{"compound": "MgPb2Sn3Te6", "space_group": "C2/m", "system": "Bi substituting for Sn (site 2 of 2), 16.7% Bi", "method": "DFT (PBEsol)", "remark": "doubtful: the k-mesh, or the interpolation on it, may be too coarse", "cell parameter a [Å]": 19.32, "b [Å]": 4.453, "cell length c [Å]": 8.964}
{"compound": "SrBe2N2(100)", "space_group": "I4/mcm", "system": "d_slab = 11.2 Å", "method": "HSE12", "calculated E_gap [eV]": 3.10}
{"compound": "Sr6RhPt", "space_group": "P-31c", "system": "neutral Pt vacancy, 32-atom cell", "method": "r²SCAN+SOC", "DOS near EF (about ±0.4 eV) [states/eV per atom]": 0.636}
{"compound": "ordered PtSe1.6Te0.4", "space_group": "P3m1", "system": "neutral Pt vacancy (site 1 of 5), calculated in a cell of 45 atoms", "method": "HSEsol", "DOS near EF (about ±0.4 eV) [states/eV per atom]": 0.219}
{"compound": "CaLa2Ni2", "space_group": "Cmmm", "method": "MS-PBEl", "remark": "doubtful: it includes the strain energy of another functional's geometry", "formation enthalpy [eV atom⁻¹]": -0.22}
{"compound": "Ca2PdAl3", "space_group": "R-3m", "system": "neutral Ca vacancy, calculated in a cell of 24 atoms", "method": "optB88-vdW", "DOS near EF (about ±0.4 eV) [states/eV per atom]": 0.488}
{"compound": "Cs2AgCuBrCl5", "space_group": "Fmm2", "method": "DFT (PBEsol)", "formation energy referenced to the I4/mmm phases of Cs2AgCuBr6 and Cs2AgCuCl6 [meV per atom]": -2.692}
{"compound": "cubic rubidium manganese fluoride", "method": "DFT (PBEsol)", "remark": "not the ground state", "formation enthalpy [eV atom⁻¹]": -2.53}
{"compound": "La2PtGe3", "space_group": "Pmm2", "method": "HSE06 hybrid DFT", "DOS near EF (about ±0.4 eV) [states/eV per atom]": 0.352}
{"compound": "Au7Ag2In2", "space_group": "C2/m", "system": "(110) surface, 18.6 Å film", "method": "BLYP", "remark": "doubtful: it includes the strain energy of another functional's geometry", "surface energy σ [J/m^2]": 0.43}
{"compound": "In4Ga3P7", "space_group": "Cm", "system": "neutral Ga vacancy (site 2 of 3), 42-atom host supercell, chemical potentials taken from the elemental phases", "method": "HSE06 hybrid DFT", "remark": "doubtful: it includes the strain energy of another functional's geometry", "formation enthalpy [eV]": 5.44}
{"compound": "Zr3NbSi4C8", "space_group": "Pm", "system": "neutral Zr antisite on the Si site (site 4 of 4), calculated in a cell of 32 atoms", "method": "rev-vdW-DF2", "remark": "doubtful: the average over energy may be far from the value at the Fermi level itself, and can even change the other way", "DOS near EF (about ±0.4 eV) [states/eV per atom]": 0.231}
{"compound": "KPtF6", "system": "(11-20) film, about 7 Å thick, with N for the outermost F", "method": "DFT (PBEsol)", "calculated E_gap [eV]": 0.00}
{"compound": "BaAu2Ga2", "space_group": "I4/mmm", "system": "neutral Ga antisite on the Au site, calculated in a cell of 25 atoms", "method": "r2SCAN meta-GGA", "average outward relaxation of the first-neighbor shell around the defect [Å]": -0.138, "largest atomic shift in the host crystal [Å]": 0.161}
{"compound": "davemaoite (calcium metasilicate)", "space_group": "Pm-3m", "system": "substitutional Sr on the Ca site, doped with 7.14% strontium", "method": "evGW@r²SCAN", "calculated largest Eg near the Fermi energy [eV]": 6.925, "calculated ε(lowest unoccupied) − ε(highest occupied) [eV]": 6.925}
{"compound": "Sc3RhCu2", "space_group": "P-3m1", "method": "vdW-DF3-opt2", "DOS near EF (about ±0.4 eV) [states/eV per atom]": 0.719}